- Ba2SiTe4 in P21/m: DD-r2SCANH with spin-orbit coupling excess of the smallest direct bandgap over the fundamental bandgap at the DD-r2SCANH level 0.05 eV
- BiAg₂CsS₃ in P2₁/c: DD-r2SCANH with spin-orbit coupling excess of the smallest direct bandgap over the fundamental bandgap at the DD-r2SCANH level 0.10 eV
- W₂Ba₃O₉ in R-3c: DD-r2SCANH with spin-orbit coupling excess of the smallest direct bandgap over the fundamental bandgap at the DD-r2SCANH level 0.04 eV
- triclinic CaGe₂O₅: DD-r2SCANH with spin-orbit coupling excess of the smallest direct bandgap over the fundamental bandgap at the DD-r2SCANH level 0.03 eV
- Mg₂TeS in I-42d: DD-r2SCANH with spin-orbit coupling excess of the smallest direct bandgap over the fundamental bandgap at the DD-r2SCANH level 0.00 eV
- ZrBa₄O₆ in R-3c: DD-r2SCANH with spin-orbit coupling excess of the smallest direct bandgap over the fundamental bandgap at the DD-r2SCANH level 0.00 eV
- zinc silicofluoride in R-3: DD-r2SCANH with spin-orbit coupling excess of the smallest direct bandgap over the fundamental bandgap at the DD-r2SCANH level 0.22 eV
- Cd₃HgTe₄ in I-42m: DD-r2SCANH with spin-orbit coupling excess of the smallest direct bandgap over the fundamental bandgap at the DD-r2SCANH level 0.00 eV
- cubic lead hafnium oxide in Pm-3m: DD-r2SCANH with spin-orbit coupling excess of the smallest direct bandgap over the fundamental bandgap at the DD-r2SCANH level 0.00 eV
- Ga₂SrAs₂ in P2/m: DD-r2SCANH with spin-orbit coupling excess of the smallest direct bandgap over the fundamental bandgap at the DD-r2SCANH level 0.00 eV
- K2Hg3Ge2Se8 in Aea2: DD-r2SCANH with spin-orbit coupling excess of the smallest direct bandgap over the fundamental bandgap at the DD-r2SCANH level 0.47 eV
- calcium metavanadate in C2/m: DD-r2SCANH excess of the smallest direct bandgap over the fundamental bandgap at the DD-r2SCANH level 0.04 eV
- monoclinic zirconium oxide: DD-r2SCANH with spin-orbit coupling excess of the smallest direct bandgap over the fundamental bandgap at the DD-r2SCANH level 0.05 eV
- CuLu₂KS₄ in Cmcm: DD-r2SCANH with spin-orbit coupling excess of the smallest direct bandgap over the fundamental bandgap at the DD-r2SCANH level 0.15 eV
- HfCs₂O₃ in Cmcm: DD-r2SCANH with spin-orbit coupling excess of the smallest direct bandgap over the fundamental bandgap at the DD-r2SCANH level 0.01 eV
- SrCa2O3 in P-3m1: DD-r2SCANH with spin-orbit coupling excess of the smallest direct bandgap over the fundamental bandgap at the DD-r2SCANH level 0.31 eV
- Zn₃SmP₃ in P6₃/mmc: DD-r2SCANH (remark: 4f levels left out) excess of the smallest direct bandgap over the fundamental bandgap at the DD-r2SCANH level 1.15 eV
- LiCs₂Cl₃ in Cmcm: DD-r2SCANH with spin-orbit coupling excess of the smallest direct bandgap over the fundamental bandgap at the DD-r2SCANH level 0.00 eV
- RuZrTe in F-43m: DD-r2SCANH with spin-orbit coupling excess of the smallest direct bandgap over the fundamental bandgap at the DD-r2SCANH level 0.00 eV
- Zn3WN4 in Pmn21: DD-r2SCANH with spin-orbit coupling excess of the smallest direct bandgap over the fundamental bandgap at the DD-r2SCANH level 0.20 eV
- NdCsTe₂ in R-3m: DD-r2SCANH (remark: 4f levels left out) excess of the smallest direct bandgap over the fundamental bandgap at the DD-r2SCANH level 0.74 eV
- Pb₃BaO₄ in P-3m1: DD-r2SCANH with spin-orbit coupling excess of the smallest direct bandgap over the fundamental bandgap at the DD-r2SCANH level 0.30 eV
- InSiS3 in P-31m: DD-r2SCANH with spin-orbit coupling excess of the smallest direct bandgap over the fundamental bandgap at the DD-r2SCANH level 0.79 eV
- Ag₃PSe₄ in Pmn2₁: DD-r2SCANH with spin-orbit coupling excess of the smallest direct bandgap over the fundamental bandgap at the DD-r2SCANH level 0.16 eV